Task: estimate the r2SCAN result for CsY2Ru6Ge4As2 (I4/mmm).
Answer: magnetization M 0.0 μB/atom

Q: What does r2SCANh give for Be11PtSe12 (Pmna)?
A: The mean atomic volume is 18 Å^3/atom.

Task: estimate the r2SCAN result for Zr5In4 (P4/mmm, #123).
Answer: mean atomic volume 22 Å^3/atom

Task: estimate the the study of adsorption in HSE06 (starting from r2SCAN's structures) result for the (001) surface of Mg4Zr4Ta2Mo6In2C9 (C2/m).
Answer: HSE06 ΔE_ads(C) 4.45 eV, HSE06 ΔE_ads(O) -0.49 eV and HSE06 adsorption energy difference ΔE_C* − ΔE_O* 4.94 eV

Q: What does r2SCAN+rVV10 with independent particles and HSE06's gap, where absorption reaches 1 per μm give for Rb2GdScO4 (P-31m, #162) (gap: HSE06, wavelength: 589, thickness: 500) (remark: 0.36 eV above the gap)?
A: The absorption onset (α = 1 μm⁻¹) is 5.39 eV.

Q: What does HSEsol give for Sn3O4 (P42/mbc, #135)?
A: The computed min. direct gap is 2.47 eV, the density ρ is 6.14 g/cm3 and the formation energy ΔE_cp relative to the most competing phases is 61 meV atom⁻¹.

Task: estimate the anisotropic Eliashberg theory in r2SCAN result for HoBeSi (P-6m2, #187).
Answer: r2SCAN superconducting critical temperature from the anisotropic Eliashberg equations 0.0 K

Task: estimate the r2SCAN+rVV10 result for the (0001) surface of AgBiS2 (P-3m1).
Answer: work function Φ 6.4 eV

Task: estimate the HSE06 with spin-orbit coupling result for LiBiS2 (I41/amd, #141).
Answer: computed E_g 0.1 eV

Q: What does PBEsol give for Cr2Pt2N (P63/mmc, #194)?
A: The computed E_g is 0.0 eV.

Task: estimate the r2SCAN result for NbV2Re6N6 (P63/mmc, #194).
Answer: modulus of rigidity 243 GPa and modulus of elasticity 604 GPa

Q: What does r2SCAN+rVV10 give for KLaCo3Ge3 (P4/nmm, #129)?
A: The enthalpy of formation is -0.3 eV atom⁻¹.

Q: What does r2SCAN give for ZnGa11N12(0001) (P31m, #157)?
A: The γ_surf is 2.3 J m-2.

Q: What does r2SCAN+rVV10 give for the (100) surface of ZrNF (P21/c)?
A: The γ_surf is 1.0 J m-2.

Task: estimate the r2SCAN result for Li4Sr4Sb3As (P63/mmc).
Answer: modulus of rigidity 31 GPa and modulus of elasticity 72 GPa

Q: What does HSE06 give for phenakite-type BeP2N4?
A: The computed min. direct gap is 5.88 eV.

Q: What does r2SCAN give for NaLa10Ni2Ru8Si8O (Amm2)?
A: The enthalpy of formation is -0.9 eV atom⁻¹.

Q: What does r2SCAN give for Ag3AsSe4 (Pmn21, #31)?
A: The density ρ is 5.86 g/cm3, the formation energy ΔE_cp relative to the most competing phases is 24 meV atom⁻¹ and the cohesive energy per atom is 2.81 eV atom⁻¹.

Q: What does r2SCAN give for SrB2O4 (Pbcn)?
A: The density ρ is 3.34 g/cm3, the formation energy ΔE_cp relative to the most competing phases is 7 meV atom⁻¹ and the cohesive energy per atom is 6.56 eV atom⁻¹.

Task: estimate the r2SCAN+rVV10 result for AcO (P3m1, #156).
Answer: density ρ 8.80 g/cm3, formation energy ΔE_cp relative to the most competing phases 28 meV atom⁻¹, cohesive energy per atom 6.37 eV atom⁻¹ and density of states at the Fermi level 0.17 per eV per atom

Q: What does r2SCAN give for Ho5Tm3Os2Al2 (F-43m, #216)?
A: The bulk modulus B is 71 GPa.

Task: estimate the RPBE result for Mg4Pd5Be(010) (Cmmm, #65).
Answer: RPBE-calculated carbon adsorption energy ΔE_C* 3.93 eV, RPBE-calculated adsorption energy E_ads for CH3 1.10 eV and difference in adsorption energy (C minus CH3) calculated with the RPBE functional 2.83 eV

Q: What does r2SCAN give for ScTa3N6 (Ia-3, #206)?
A: The mean atomic volume is 12 Å^3/atom.

Task: estimate the r2SCAN result for InSn2S4 (Cmmm, #65).
Answer: bulk modulus B 53 GPa

Task: estimate the r2SCAN result for Ti2Ge3Si (C2221).
Answer: enthalpy of formation -0.4 eV atom⁻¹

Task: estimate the G0W0 from r2SCAN (with r2SCAN's spin-orbit coupling added) result for Ba2PbTiO6 (Cm, #8).
Answer: computed G0W0+SOC direct band gap 2.50 eV and lowest direct bandgap relative to the fundamental bandgap (one-shot GW with spin-orbit interaction) 0.00 eV

Task: estimate the r2SCAN result for PdSe(100) (P42/m, #84).
Answer: work function Φ 5.3 eV

Q: What does HSEsol give for Cu7ScAl6O14 (R-3, #148)?
A: The density ρ is 5.14 g/cm3 and the formation energy ΔE_cp relative to the most competing phases is 23 meV atom⁻¹.

Q: What does r2SCAN give for Ni4SnGe(100) (P21/m, #11) (slab: large)?
A: The adsorption energy E_ads of H at the r2SCAN level is -0.25 eV, the adsorption energy E_ads of Cl at the r2SCAN level is -1.15 eV and the difference in adsorption energies (H minus Cl) at the r²SCAN level is 0.90 eV.

Task: estimate the r2SCAN+rVV10 result for GdCuHg22Cd8S32 (P-42m, #111) (remark: the magnetic order is undecided).
Answer: magnetization M 0.1 μB/atom

Task: estimate the r2SCAN+rVV10 result for Ba3Pb2O3 (P4/nmm).
Answer: enthalpy of formation -2.1 eV atom⁻¹

Task: estimate the r2SCAN result for Li2MgSiTe3Se (Pna21).
Answer: modulus of rigidity 10 GPa and modulus of elasticity 26 GPa